[PET-OMAD-S (machine-learned potential)] rhombohedral ordered PbS0.25Se0.5Te0.25 (R3m), at 6 GPa: lowest optical phonon at the zone centre (negative if imaginary) = 47.25 cm⁻¹
[vdW-DF3-opt2] orthorhombic Pb2MgSSe2 (Imm2): calculated band gap = 0.51 eV